Formula & Symmetry & Functional & Result \\
\hline
cubic perovskite RbCaH$_3$ & - & r²SCAN with spin–orbit coupling & valence-band spin-splitting energy 0.00 meV; valence-band spin-splitting strength α$_v$ 0.00 eV Å; spin splitting of the conduction band 0.00 meV; CB spin-splitting coefficient α 0.00 eV Å \\
Lu2 Ni3 Si5 & Ibam & r²SCAN & ε′(633 nm) 4.0; imaginary permittivity ε″ at 633 nm 18 \\
Ce2 S6 Sc1 Tl3 & C2/m & r²SCAN+rVV10 & electron effective mass m$_e$* at 5° to [101] 2.2 m_e; m$_e$*[010] 4.4 m_e; electron effective mass m$_e$* at 11° to [10$\bar{1}$] 5.3 m_e \\
Bi2 O7 Se1 & P1 & r²SCAN & total spin magnetic moment with spin-orbit coupling 0.50 μB per formula unit \\
Ba3 Bi2 F1 & Cmcm & r²SCAN+rVV10 & average interband contribution to Im(ε) in the 800–2500 nm range 3.6 \\
Ba5 In1 Zn4 & P4/mmm & r²SCAN & wavelength of the reflectance dip 690 nm; R at the reflectance dip 55 % \\
Mn2 Ti1 V1 & P4/mmm & r²SCAN & average Bader volume of Ti 10.6 Å^3; average Bader volume of V 11.3 Å^3; average Bader volume of Mn 15.9 Å^3 \\
Am1 Cl1 O3 Ti1 & C2/m & r²SCAN & total magnetic moment per atom 1.00 μB per atom \\
Al1 Os2 Sc3 & P4/mmm & r²SCAN & scandium 3d density of states at the Fermi energy per eV per scandium atom 0.44; osmium 5d density of states at the Fermi energy per eV per osmium atom 0.23; aluminum 3p density of states at the Fermi energy per eV per aluminum atom 0.32 \\
Ga3 Ir1 Y2 & Cm & r²SCAN & abs. cross section per particle volume (small sphere in water, 400–700 nm) 16 μm²/μm³; abs. cross section per particle volume (small sphere in water, 700–1350 nm) 5.3 μm²/μm³ \\
Ta1 Te3 V1 & C2/m & r²SCAN+rVV10 & abs(m$_{spin}$) on Ta (SOC) 0.19 μ_B; abs(m$_{spin}$) on V (SOC) 1.05 μ_B \\
Ga3 La2 Ni4 & Cmce & r²SCAN & lanthanum 5d density of states at the Fermi energy per eV per lanthanum atom 0.70; lanthanum 4f density of states at the Fermi energy per eV per lanthanum atom 0.094; nickel 3d density of states at the Fermi energy per eV per nickel atom 0.64; gallium 4s density of states at the Fermi energy per eV per gallium atom 0.049; gallium 4p density of states at the Fermi energy per eV per gallium atom 0.51 \\